Computed values

[Quantum ESPRESSO (PBE, charged gate)] H|Si1Ge1|H with 19×10¹² holes per cm²: bandgap Stark shift = -34 meV, gate bias voltage = -1.48 V, capacitive equivalent thickness = 1.77 nm